DFT results

Compound  Symmetry  Case  Theory  Remark  Specific surface energy [J/m²]
Hf4GePN2  P-6m2  (11-20) surface, 8.2 Å film  PET-MAD-S 1.6 (machine-learned potential)  -  2.04
dihafnium nitride(001) slab  Pnnm, #58  6.4-Å-thick slab  HSE06  doubtful: it includes the strain energy of another functional's geometry  2.53
intermetallic Au$_2$Cu$_3$InSn$_6$(10$\bar{1}$0) slab  P$\bar{3}$m1, #164  3.7-Å-thick slab  WC  doubtful: it includes the strain energy of another functional's geometry  0.62
Pb2SnSTe2  P-3m1  (11-20) surface, 4.4 Å film  SG4  doubtful: it includes the strain energy of another functional's geometry  0.23
intermetallic VCr(110) slab  Imma, #74  9.4-Å-thick slab  MACE-MPA-0 (machine-learned potential)  -  3.17
Ag$_3$SiTe$_4$(010) slab  Pmn2$_1$, #31  7.6-Å-thick slab  PBEsol  -  0.17
magnesium hafnium sulfide (MgHf$_2$S$_4$)  C2/m, #12  (001) face, 5.5-Å-thick slab  r²SCAN+rVV10  doubtful: it includes the strain energy of another functional's geometry  1.89
Cu2InSi  P21/m  (100) surface, 7.9 Å film  MACE-MPA-0 (machine-learned potential)  -  0.86
Pd4Te  Fdd2  (010) surface, 9.9 Å film  mBEEF  doubtful: it includes the strain energy of another functional's geometry  1.02
scandium zirconium nitride (Sc$_3$Zr$_2$N$_4$)  R$\bar{3}$m, #166  (10$\bar{1}$1) face, 8.3-Å-thick slab  HISS  doubtful: it includes the strain energy of another functional's geometry  2.76
ordered Mg$_{0.5}$Cd$_{0.5}$S(11$\bar{2}$0) slab  R3m, #160  6.1-Å-thick slab  r²SCAN  -  0.59
intermetallic Mg$_2$YAu$_2$(100) slab  I4/mmm, #139  4.0-Å-thick slab  HSE06  doubtful: it includes the strain energy of another functional's geometry  1.01
intermetallic Mg$_3$Y$_3$IrZn$_2$(10$\bar{1}$0) slab  P$\bar{6}$2m, #189  6.2-Å-thick slab  r²SCAN  -  1.14
intermetallic Pd$_2$AgCuIn(11$\bar{2}$0) slab  R3m, #160  4.3-Å-thick slab  N12  doubtful: it includes the strain energy of another functional's geometry  1.12
intermetallic Pd$_2$NiAu$_3$Sn$_6$(100) slab  C2/m, #12  10.8-Å-thick slab  PBEsol  -  0.90
intermetallic TaMo(100) slab  P4/nmm, #129  6.4-Å-thick slab  SevenNet-l3i5 (machine-learned potential)  -  2.62
intermetallic FeCo$_8$(100) slab  I4/mmm, #139  14.8-Å-thick slab  r²SCAN  doubtful: it includes the strain energy of another functional's geometry  2.78
intermetallic WRh$_3$(001) slab  Pmmn, #59  14.2-Å-thick slab  HSEsol  doubtful: it includes the strain energy of another functional's geometry  2.94
intermetallic Ti$_3$Ir(110) slab  Fm$\bar{3}$m, #225  8.8-Å-thick slab  PBEsol  -  2.22
nickel germanide (Ni$_5$Ge)  Cmmm, #65  (010) face, 5.2-Å-thick slab  LDA  doubtful: it includes the strain energy of another functional's geometry  2.95
NbFeIrAl  F-43m  (110) surface, 8.6 Å film  r²SCAN  -  2.17
YRhPdIn  F-43m  (110) surface, 4.7 Å film  HISS  doubtful: it includes the strain energy of another functional's geometry  1.03
intermetallic Ir$_2$Rh$_3$(010) slab  P2$_1$/m, #11  7.6-Å-thick slab  PET-OMAD-S (machine-learned potential)  -  2.86
sodium iridium oxide (Na$_2$IrO$_4$)  C2/m, #12  (001) face, 10.4-Å-thick slab  vdW-DF-cx  doubtful: it includes the strain energy of another functional's geometry  0.58
Fe3CoNi3  R3m  (11-20) surface, 3.7 Å film  r²SCAN  -  2.34
Fr$_2$HgF$_2$Cl$_2$(100) slab  I4/mmm, #139  12.4-Å-thick slab  PET-MAD-S 1.6 (machine-learned potential)  -  0.28
titanium vanadium molybdenum nitride (TiVMo$_2$N$_4$)  P3m1, #156  (11$\bar{2}$0) face, 7.0-Å-thick slab  PBEsol  -  2.75
HfRu2Ge  Fm-3m  (110) surface, 8.8 Å film  r²SCAN+SOC  doubtful: it includes the strain energy of another functional's geometry  2.23
CaPtSi  Pnma  (010) surface, 8.7 Å film  r²SCAN-L  doubtful: it includes the strain energy of another functional's geometry  1.02
ordered PbSe$_{0.5}$Te$_{0.5}$(100) slab  Pmn2$_1$, #31  4.5-Å-thick slab  WC  doubtful: it includes the strain energy of another functional's geometry  0.26
ordered Sn$_{0.4}$Ge$_{0.6}$Te(010) slab  Cm, #8  6.4-Å-thick slab  PBEsol  -  0.43
intermetallic HfTiCu(110) slab  I4mm, #107  10.7-Å-thick slab  r²SCAN+D3(BJ)+SOC  doubtful: it includes the strain energy of another functional's geometry  2.47